Calculated properties

Within DFT-LDA, GaSb<sub>3</sub>Se<sub>2</sub>Te<sub>4</sub> [Cm, no. 8] is found to have a calculated energy gap of 0.00 eV.
Al<sub>2</sub>GaO<sub>6</sub>Sc [R3, no. 146] (-2.25% biaxial strain in the (0001) plane, other dimensions held) was studied in GGA-PBEsol, where its mean nearest-neighbour (NN) spacing equals 1.883 angstrom, its minimum first-shell distance around Al equals 1.854 angstrom and its longest Al bond length in the first coordination shell equals 1.975 angstrom.
Hf2ZrTiS8 [P2/m] (-2% biaxial strain in the (001) plane) was studied in PBE+D3(BJ), where its longest S bond length in the first coordination shell equals 2.530 angstrom and its relative change in the (001) interplanar spacing equals 0.690 %.
Within GGA-PBEsol, MoN<sub>2</sub>Nb [P-6m2, no. 187] is found to have an average volume per atom of 10.2 Å³ per atom.
In5Al3N4P4 [P3m1] (+1% biaxial strain in the (0001) plane) was studied in GGA-PBE, where its strain energy equals 1.757 meV atom⁻¹ and its mean biaxial stress (tension positive) equals 1.615 GPa.
orthorhombic magnesium silicon nitride [Pna2<sub>1</sub>, no. 33] (+1.6% biaxial strain in the (001) plane, other dimensions held) was studied in mBJ, where its electron band mass equals 0.37 m₀.
GeIn<sub>2</sub>O<sub>7</sub>Si [Cm, no. 8] (+1.5% biaxial strain in the (100) plane, other dimensions held) was studied in GGA-PBE, where its mean nearest-neighbour (NN) spacing equals 1.786 angstrom, its minimum first-shell distance around In equals 2.140 angstrom and its longest In bond length in the first coordination shell equals 2.310 angstrom.
Mg<sub>4</sub>Sb<sub>2</sub>Se [P4/mmm, no. 123] was studied in DFT-LDA (remark: without LO-TO splitting), where its top zone-centre optical mode equals 282 cm^-1.
BaGd [Pm-3m, no. 221] (+1% biaxial strain in the (001) plane) was studied in GGA-PBE (remark: doubtful), where its near-Fermi-level density of states (DOS, window half-width ≈ 0.2 eV) equals 2.382 states/eV per atom and its spin polarization around the Fermi energy equals -32.43 %.
Within GGA-PBEsol, tetragonal barium metatitanate (-3.6% biaxial strain in the (001) plane, other dimensions held) is found to have a calculated lowest direct bandgap of 2.533 eV. As measured, unstrained BaTiO3 (tetragonal, P4mm) has a smallest direct gap of 3.13 eV (single crystal, 298 K, from k^2 extrapolation, optical absorption edge).
Within GGA-PBEsol, Hf<sub>3</sub>O<sub>8</sub>Zr [P-4m2, no. 115] is found to have a lattice parameter a of 3.570 angstrom, a c-axis length of 10.30 angstrom, a density of 9.543 g/cm3, a mean nearest-neighbour (NN) spacing of 2.069 angstrom, a minimum first-shell distance around Hf of 2.066 angstrom and a longest Hf bond length in the first coordination shell of 2.068 angstrom.
La2Co2GaB2 [C2/c] was studied in GGA-PBE, where its largest single-site spin moment (m<sub>max</sub>) equals 0.010 μ_B.